Computed values

formula  symmetry  case  functional  result
cubic FeRhPdZn  F-43m  -  PBEsol+SOC  DOS near E_F (about ±0.2 eV) 0.776 states/eV per atom; maximum atom-resolved spin moment 3.162 μ_B; maximum absolute local orbital moment 0.077 μ_B
Ti₄Nb₃Pt₂  -  (10-10)-oriented slab, roughly 8 angstroms thick, using the ordered phase's crystallographic axes, outermost platinum atoms replaced by gold  rev-vdW-DF2  DOS near E_F (about ±0.2 eV) 1.111 states/eV per atom